Computed values

compound; system; functional; remark; result
the reaction Si2H6* + F* → SiH3SiH2* + HF* on Ir(211) precovered with 12.8 F per nm²; 1.09 nm² cell; harmonic transition-state theory on RPBE//rev-vdW-DF2; "the layer rearranges into a higher form than its reference, and a lower one may exist; an adsorbed state may be short-lived; an adsorbate has partly split; an earlier saddle may be higher"; log10 of the reverse rate constant in s⁻¹ at 300 °C, per site at unit coverages 6.7
reaction HCOOH* → HCO* + OH* on Ru(10-15) precovered with 2.4 Me-amd per nm²; 1.69 nm² cell, Me-amd: N,N'-dimethylacetamidinate; harmonic transition-state theory on optB88-vdW//rev-vdW-DF2; "the same calculation in rev-vdW-DF2 missed its lab check on clean surfaces' barriers; an adsorbed state may be short-lived"; log10 of the reverse rate constant in s⁻¹ at 300 °C, per site at unit coverages 2.5
the reaction Si3H8* → SiH3SiHSiH3* + H* on Co/Si-terminated CoSi(100) precovered with 3.2 Me-amd per nm²; 1.56 nm² cell, Me-amd: N,N'-dimethylacetamidinate; harmonic transition-state theory on rev-vdW-DF2; "this method missed its lab check on clean surfaces' barriers; the layer rearranges into a lower form than its reference; the layer has a lower arrangement that the search missed; the barrier may be far too high, as the path may not begin at the reactant's lowest pose"; log10 of the reverse rate constant in s⁻¹ at 300 °C, per site at unit coverages 6.3
loss of one N atom from adsorbed N2O to the Rh(111) surface, leaving NO* and N*, at a CH2CHCH2 precoverage of 3.0 per nm²; simulation cell of 1.01 nm² in the surface plane; harmonic transition-state theory on RPBE//rev-vdW-DF2; -; "log10 of the reverse rate constant in s⁻¹ at 300 °C, per site at unit coverages -3.8; log10 of the unblocked reaction probability per gas-surface encounter at 300 °C (no blocking by the layer) -10.7"
the reaction Si2H6* → SiH3SiH2* + H* on Si-terminated tetragonal MoSi2(112) precovered with 3.6 (Cp) per nm²; 1.65 nm² cell; harmonic transition-state theory on RPBE//rev-vdW-DF2; "the layer rearranges into a higher form than its reference, and a lower one may exist; the search may have missed a lower arrangement of the layer"; "log10 of the reverse rate constant in s⁻¹ at 300 °C, per site at unit coverages 7.0; log10 of the unblocked reaction probability per gas-surface encounter at 300 °C (no blocking by the layer) -19.8"
reaction Mo(CH2CHCH2)Cp(CO)2* → Mo(cyclo[CCHCHCHCH])(CH2CHCH2)(CO)2* + H* on Mo(110); -; harmonic transition-state theory on RPBE//rev-vdW-DF2; "an adsorbate's ring lies on the surface, and has nearly left its metal; it probably has a faster way to split"; log10 of the reverse rate constant in s⁻¹ at 300 °C, per site at unit coverages -4.3
the reaction H2* → 2 H* on Si-terminated tetragonal WSi2(112) precovered with 8.0 Cl per nm²; 1.24 nm² cell; harmonic transition-state theory on optB88-vdW//rev-vdW-DF2; "the same calculation in rev-vdW-DF2 missed its lab check on clean surfaces' barriers; the surface itself rearranges; the layer rearranges into a lower form than its reference; the layer has a lower arrangement that the search missed; may include a further rebuilding of the surface; the products may have a lower form, or attract; the saddle is mainly another motion than the bond's breaking"; log10 of the reverse rate constant in s⁻¹ at 300 °C, per site at unit coverages 10.5
the reaction TiCpCl3* + SiCl3* → TiCpCl2* + SiCl4* on Si-terminated C49-TiSi2(021) (axes a < c < b); -; harmonic transition-state theory on r2SCAN+rVV10//rev-vdW-DF2; "the same calculation in rev-vdW-DF2 missed its lab check on barriers; the surface itself rearranges; a lower path, on which other bonds change too, may exist"; log10 of the reverse rate constant in s⁻¹ at 300 °C, per site at unit coverages -8.4
SiH3Cl(ads) → SiH3(ads) + Cl(ads) over Cl-precovered (7.2 per nm²) Ru/Si-terminated RuSi(110) of the CsCl type; simulation cell of 0.97 nm² in the surface plane; harmonic transition-state theory on RPBE//rev-vdW-DF2; "the saddle has no imaginary mode on a rigid slab; the surface itself rearranges; the layer rearranges into a higher form than its reference, and a lower one may exist"; "log10 of the reverse rate constant in s⁻¹ at 300 °C, per site at unit coverages 6.8; log10 of the unblocked reaction probability per gas-surface encounter at 300 °C (no blocking by the layer) -18.1"
Si2H6* → SiH3SiH2* + H* on Ni/Si-terminated NiSi(111) with 1.7 preadsorbed CH2CHCH2 per nm²; simulation cell of 1.16 nm² in the surface plane; harmonic transition-state theory on rev-vdW-DF2; this method missed its lab check on clean surfaces' barriers; "log10 of the reverse rate constant in s⁻¹ at 300 °C, per site at unit coverages 2.0; log10 of the unblocked reaction probability per gas-surface encounter at 300 °C (no blocking by the layer) -0.3"
reaction Cu(hfac)(cod)* → Cu(cyclo[CH2CH2CHCHCH2CHCHCH])(hfac)* + H* on Al/Cu-terminated θ-CuAl2(101); cod: 1,5-cyclooctadiene, hfac: hexafluoroacetylacetonate; harmonic transition-state theory on optB88-vdW//rev-vdW-DF2; "the same calculation in rev-vdW-DF2 missed its lab check on barriers; a bond is so stretched that an adsorbate may be little more than its pieces; it probably has a faster way to split; further bonds break past the saddle"; log10 of the reverse rate constant in s⁻¹ at 300 °C, per site at unit coverages 3.4
Cl loss from NiCl2* to give NiCl* and Cl* on the Si-terminated (111) facet of NiSi2 already carrying 6.1 I adatoms per nm²; simulation cell of 1.15 nm² in the surface plane; harmonic transition-state theory on RPBE//rev-vdW-DF2; "an adsorbed state may be short-lived; further bonds break past the saddle"; log10 of the reverse rate constant in s⁻¹ at 300 °C, per site at unit coverages 9.0
reaction step from Zn(C2H5)* and PtF6* to Zn(C2H5)F* and PtF5* on the Pt(111) facet; -; harmonic transition-state theory on r2SCAN+rVV10//rev-vdW-DF2; "the same calculation in rev-vdW-DF2 missed its lab check on barriers; the path may rise further; only an estimate, as no saddle converged; further bonds break past the saddle"; log10 of the reverse rate constant in s⁻¹ at 300 °C, per site at unit coverages 6.3
SiH2Cl2* → SiHCl2* + H* step on RhSi(011) with Si termination, MnP prototype, axes b < a < c, and 8.8 Cl per nm² preadsorbed; simulation cell of 1.58 nm² in the surface plane; harmonic transition-state theory on optB88-vdW//rev-vdW-DF2; "the same calculation in rev-vdW-DF2 missed its lab check on clean surfaces' barriers; the layer rearranges into a higher form than its reference, and a lower one may exist; an adsorbed state may be short-lived"; log10 of the reverse rate constant in s⁻¹ at 300 °C, per site at unit coverages 3.8
H loss from SiH3Cl* to give SiH2Cl* and H* on the Si-terminated (110) facet of Mo3Si already carrying 7.4 Br adatoms per nm²; simulation cell of 1.35 nm² in the surface plane; harmonic transition-state theory on RPBE//rev-vdW-DF2; the layer rearranges into a higher form than its reference, and a lower one may exist; "log10 of the reverse rate constant in s⁻¹ at 300 °C, per site at unit coverages 8.5; log10 of the unblocked reaction probability per gas-surface encounter at 300 °C (no blocking by the layer) -20.8"